DFT results

Q: What does band alignment in G0W0 (on r2SCAN's bands) give for GeLa<sub>3</sub>LiS<sub>7</sub>(10-10) (P6<sub>3</sub>, #173) (against: water) (remark: about 1.0 eV more on a face of like energy)?
A: The margin for making hydrogen at pH 7 by G0W0 is 0.55 eV.